{"formula": "Ga vacancy containing extra H near the interface of amorphous SiO₂ on amorphous InGaZnO₄", "case": "2.6 Å into the a-InGaZnO₄ from interface 1", "xc": "HISS", "remark": "one site in one model; the defect moves or rebonds away from this site; includes a wider rearrangement of the stack; not checked against measurements", "H binding energy at fixed charge state q = +2 (free-atom reference, positive = bound) [eV]": 5.46}
{"formula": "C_Si + H near the SiO₂/Si(001) interface", "case": "3.8 Å from interface 1 on the Si side", "xc": "HISS", "remark": "one site in one model; not checked against measurements", "H binding energy at fixed charge state q = 0 (free-atom reference, positive = bound) [eV]": 2.02, "H binding energy with respect to the isolated atom, Fermi energy at the valence-band edge of Si (positive if binding is favourable) [eV]": 2.02, "binding energy relative to an isolated H atom with the Fermi level at Si midgap (positive = bound) [eV]": 2.02, "binding energy relative to an isolated H atom with the Fermi level at the Si conduction band minimum (positive = bound) [eV]": 2.10}
{"formula": "O vacancy with added H near the interface of SiO2 on the polar faces of 4H-SiC", "case": "0.9 Å inside the amorphous SiO₂ layer from interface 1, which it forms with the Si face ((0001)) of 4H-SiC", "xc": "HSE06", "remark": "one site in one model; the passivant doesn't stay bonded at the defect; not checked against measurements", "H binding energy at fixed charge state q = +2 (free-atom reference, positive = bound) [eV]": 1.56, "H binding energy at fixed charge state q = 0 (free-atom reference, positive = bound) [eV]": 2.08, "energy released on binding a free H atom with the Fermi level at the bottom of the 4H-SiC conduction band [eV]": 2.65}
{"formula": "amorphous Al₂O₃/bixbyite In₂O₃(001) heterostructure containing a near-interface Sn_In center with extra H", "case": "in bixbyite In₂O₃, 0.9 Å from interface 1", "xc": "HISS", "remark": "one site in one model; not checked against measurements", "energy released on capturing an isolated hydrogen atom from vacuum (EF − EV = 0 in bixbyite In₂O₃) [eV]": 5.74, "energy gain on capture of a neutral H atom from vacuum (Fermi level at the gap centre of In₂O₃ in the bixbyite structure, positive if exothermic) [eV]": 3.97, "BE w.r.t. free H atom (positive = bound, EF at bixbyite In₂O₃ CB edge) [eV]": 2.19}
{"formula": "oxygen-vacancy–hydrogen complex near the interface of an amorphous Al₂O₃ film on amorphous InGaZnO₄", "case": "2.5 Å into the a-InGaZnO₄ from interface 2", "xc": "HSE06", "remark": "one site in one model; a nearby site is lower; a lower state of another sort isn't counted; a lower structure may be missing; the passivant doesn't stay bonded at the defect; includes a wider rearrangement of the stack; its depth differs with its charge; not checked against measurements", "hydrogen binding energy (positive when bound, relative to the free atom) for EF at the top of the valence band of amorphous InGaZnO₄ [eV]": 6.33, "binding energy of H relative to a free H atom (positive if bound), Fermi level at midgap of amorphous InGaZnO₄ [eV]": 5.02}